Formula  System  Theory  Remark  Result
Mo((CH3)3CN)2(N(CH3)2)2 adsorbed on Mo(110) precovered with 1.7 N(CH3)2 per nm²  1.75 nm² cell  optB88-vdW//rev-vdW-DF2  the same calculation in rev-vdW-DF2 missed its lab check on clean surfaces  adsorption energy E_ads (negative = bound) -4.25 eV; change in E_ads with respect to the pristine surface (positive = less strongly bound) 0.44 eV
clean Si(100)-p(2×2) with buckled dimers  C atom (in C2H6Ga; bonded to 3 H and Ga; one of 2 alike) of reacted GaMe3 (split into C2H6Ga (on Si) and CH3 (on Si)), surface concentration Γ = 0.85 nm⁻²  r²SCAN on r²SCAN+rVV10 geometries  other products may be lower  ground-state Bader charge of C -0.38 e; Bader charge on C in the core-hole state, including the charge of the hole -1.22 e; core-hole-induced increase in the adsorbate's Bader electron count (overestimates CT) 0.37; range of initial-state C 1s core-level shifts among like atoms (max − min) 0.09 eV